According to r2SCAN+U, Ba3Cr2ZrO9 (C2) has a net magnetization of 0.00 μB per atom.